Simulation summary

At the DFT-PBEsol level, BiZn4TeSBr (I-4m2, no. 119) shows a formation energy of -0.18 eV per atom.

At the PET-OMat-S (machine-learned potential) level, Sn4AuCuMg2Ba4 (Imm2, no. 44) shows a formation energy of -0.51 eV per atom.